Calculated properties

compound & case & functional & remark & result \\
\hline
silicon dangling bond with three oxygen back bonds near the interface between SiO$_2$ and the polar surfaces of 4H-SiC & 4.6 Å into the amorphous SiO2 from interface 1, the Si face, (0001), of 4H-SiC against SiO2, total charge 0, reaction: Si-Cl + H2O → Si-OH + HCl & RPBE & one path at one site in one model; an end point may not be fully relaxed; not checked against measurements & IS energy vs. isolated neutral passivated site + H$_2$O(g) 0.46 eV \\
three-coordinated Si bonded to one Ge, one O and one Si near the interface of HfO$_2$/SiO$_2$ on Si$_{0.75}$Ge$_{0.25}$(001) biaxially strained to Si & 0.6 Å into the Si0.75Ge0.25 from interface 1, the upper (001) face of Si0.75Ge0.25 against SiO2, total charge 0, reaction: Si-H + H2O → Si-OH + H2 & HSE06 & one path at one site in one model; the molecule starts bonded to another atom; not checked against measurements & IS energy vs. isolated neutral passivated site + H$_2$O(g) -1.46 eV \\
an As dangling bond (backed by one As, one Ga and one In) near the interface of Al2O3 on As-terminated In0.5Ga0.5As(001) & 1.3 Å into the In0.5Ga0.5As from interface 1, the upper As-terminated (001) face of In0.5Ga0.5As against Al2O3, total charge 0, reaction: As-H + H2O → As-OH + H2 & r²SCAN+rVV10 & one path at one site in one model; an end point may not be fully relaxed; not checked against measurements & IS energy vs. isolated neutral passivated site + H$_2$O(g) -0.62 eV \\
•Si≡O_3 centre near the Si(001)/SiO$_2$ interface (model 2) & 2.6 Å into the amorphous SiO2 from interface 1, total charge 0, reaction: Si-H + H2O → Si-OH + H2 & r²SCAN+rVV10 & one path at one site in one model; not checked against measurements & IS energy vs. isolated neutral passivated site + H$_2$O(g) -0.46 eV; transition-state energy relative to the isolated neutral passivated site and gas-phase H$_2$O 1.32 eV \\